Crystal  Symmetry  Method  Result
trigonal RbPbMn2Cl8  P-3, No. 147  r2SCAN+U+rVV10  average net Bader charge per Rb atom 0.90 e; average net Bader charge per Pb atom 1.45 e; average net Bader charge per Mn atom 1.43 e; average net Bader charge per Cl atom -0.65 e
YScPdGa  Amm2  r2SCAN meta-GGA  average net Bader charge per Y atom 1.62 e; average net Bader charge per Sc atom 1.50 e; average net Bader charge per Pd atom -1.75 e; average net Bader charge per Ga atom -1.37 e
Ca2U2O7  P-1  r2SCAN+U  average net Bader charge per Ca atom 1.63 e; average net Bader charge per U atom 2.80 e; average net Bader charge per O atom -1.27 e
tetragonal CrMnFe  I4mm, No. 107  r2SCAN meta-GGA  average net Bader charge per Cr atom 0.30 e; average net Bader charge per Mn atom 0.03 e; average net Bader charge per Fe atom -0.32 e
CsNbF6  R-3  r2SCAN meta-GGA  average net Bader charge per Cs atom 0.96 e; average net Bader charge per Nb atom 3.16 e; average net Bader charge per F atom -0.69 e
CsHg2AlS4  I222  r2SCAN+rVV10  average net Bader charge per Cs atom 0.81 e; average net Bader charge per Hg atom 0.52 e; average net Bader charge per Al atom 2.34 e; average net Bader charge per S atom -1.05 e
monoclinic Mg3Ni4Ga2  C2/m, No. 12  r2SCAN meta-GGA  average net Bader charge per Mg atom 1.56 e; average net Bader charge per Ni atom -1.03 e; average net Bader charge per Ga atom -0.28 e
tetragonal Ca2Mg5As3N2  I4/mmm, No. 139  r2SCAN meta-GGA  average net Bader charge per Ca atom 1.42 e; average net Bader charge per Mg atom 1.66 e; average net Bader charge per As atom -2.12 e; average net Bader charge per N atom -2.39 e
monoclinic In2PaCl6  P21/c, No. 14  r2SCAN+rVV10  average net Bader charge per In atom 0.82 e; average net Bader charge per Pa atom 2.47 e; average net Bader charge per Cl atom -0.68 e
monoclinic Tl2InI5  Cm, No. 8  r2SCAN+rVV10  average net Bader charge per Tl atom 0.65 e; average net Bader charge per In atom 1.18 e; average net Bader charge per I atom -0.50 e
SmCuGa3  I4mm  r2SCAN meta-GGA  average net Bader charge per Sm atom 1.51 e; average net Bader charge per Cu atom -0.62 e; average net Bader charge per Ga atom -0.30 e
orthorhombic Ra2Au  Pnnm, No. 58  r2SCAN meta-GGA  average net Bader charge per Ra atom 0.85 e; average net Bader charge per Au atom -1.70 e
rhombohedral MnCr3Te8  R-3m, No. 166  r2SCAN+rVV10  average net Bader charge per Mn atom 0.82 e; average net Bader charge per Cr atom 0.94 e; average net Bader charge per Te atom -0.45 e
orthorhombic Li2S2O7  Pnma, No. 62  r2SCAN meta-GGA  average net Bader charge per Li atom 0.92 e; average net Bader charge per S atom 4.01 e; average net Bader charge per O atom -1.41 e
BaSr3Ni  I4mm  r2SCAN+rVV10  average net Bader charge per Ba atom 0.65 e; average net Bader charge per Sr atom 0.58 e; average net Bader charge per Ni atom -2.39 e
monoclinic C17H10N4O5  C2/c, No. 15  r2SCAN+rVV10  average net Bader charge per C atom 0.37 e; average net Bader charge per H atom 0.31 e; average net Bader charge per O atom -1.23 e; average net Bader charge per N atom -0.81 e
tetragonal La2MgRh4Sb3  P-4m2, No. 115  r2SCAN meta-GGA  average net Bader charge per La atom 1.57 e; average net Bader charge per Mg atom 1.52 e; average net Bader charge per Rh atom -1.05 e; average net Bader charge per Sb atom -0.16 e
tetragonal Ag6AuBi  P4/mmm, No. 123  r2SCAN meta-GGA  average net Bader charge per Ag atom 0.04 e; average net Bader charge per Au atom -0.37 e; average net Bader charge per Bi atom 0.14 e
tetragonal Ag2AuGeSe4  I-4, No. 82  r2SCAN+rVV10  average net Bader charge per Ag atom 0.35 e; average net Bader charge per Au atom 0.07 e; average net Bader charge per Ge atom 0.98 e; average net Bader charge per Se atom -0.44 e
orthorhombic Mo5Mn5Si6  Amm2, No. 38  r2SCAN meta-GGA  average net Bader charge per Mo atom 0.31 e; average net Bader charge per Mn atom 0.37 e; average net Bader charge per Si atom -0.56 e
rhombohedral RbTlGa2Br8  R-3, No. 148  r2SCAN+rVV10  average net Bader charge per Rb atom 0.88 e; average net Bader charge per Tl atom 0.73 e; average net Bader charge per Ga atom 1.40 e; average net Bader charge per Br atom -0.55 e
C12H10Hg  P21/c  r2SCAN+rVV10  average net Bader charge per Hg atom 0.55 e; average net Bader charge per C atom -0.08 e; average net Bader charge per H atom 0.04 e
monoclinic Y2Rh2Sn  C2/c, No. 15  r2SCAN meta-GGA  average net Bader charge per Y atom 1.65 e; average net Bader charge per Rh atom -1.43 e; average net Bader charge per Sn atom -0.43 e
Ni5RhGe2  Pbam  r2SCAN meta-GGA  average net Bader charge per Ni atom -0.02 e; average net Bader charge per Rh atom -0.46 e; average net Bader charge per Ge atom 0.29 e
hexagonal Y3IrPdAgIn3  P-6, No. 174  r2SCAN meta-GGA  average net Bader charge per Y atom 1.68 e; average net Bader charge per Ir atom -2.08 e; average net Bader charge per Pd atom -1.35 e; average net Bader charge per Ag atom -0.89 e; average net Bader charge per In atom -0.24 e
tetragonal Ti2IrB2  P4/mbm, No. 127  r2SCAN meta-GGA  average net Bader charge per Ti atom 1.55 e; average net Bader charge per Ir atom -1.20 e; average net Bader charge per B atom -0.95 e
monoclinic NiAl2O4  Cm, No. 8  r2SCAN+U  average net Bader charge per Ni atom 1.31 e; average net Bader charge per Al atom 2.58 e; average net Bader charge per O atom -1.61 e
orthorhombic Y2TaRu3  Cmmm, No. 65  r2SCAN meta-GGA  average net Bader charge per Y atom 1.53 e; average net Bader charge per Ta atom 1.22 e; average net Bader charge per Ru atom -1.42 e
WMo2Br12  P-31m  r2SCAN+U+rVV10  average net Bader charge per W atom 2.13 e; average net Bader charge per Mo atom 1.53 e; average net Bader charge per Br atom -0.43 e
cubic La6Al2O  Fm-3m, No. 225  r2SCAN meta-GGA  average net Bader charge per La atom 0.88 e; average net Bader charge per Al atom -1.71 e; average net Bader charge per O atom -1.46 e
LuAlSi  Cmcm  r2SCAN meta-GGA  average net Bader charge per Lu atom 1.49 e; average net Bader charge per Al atom 0.90 e; average net Bader charge per Si atom -2.40 e
FePO4  Pna21  r2SCAN+U  average net Bader charge per Fe atom 1.98 e; average net Bader charge per P atom 3.90 e; average net Bader charge per O atom -1.47 e